DFT results

Compound & Case & Theory & Remark & Average net atomic charge (Bader) per Si atom bonded to it before the recoil is applied [e] \\
\hline
Si(100)-(2×1), with one H on each dimer atom & recoil ejection of H from the surface, kick along the outward normal to the H atom, which has 1 H-Si bond to the surface and is outermost, 1.18 nm² cell at 0 K & r2SCAN & Bader's method divides the host's own bonds unreliably & 0.60 \\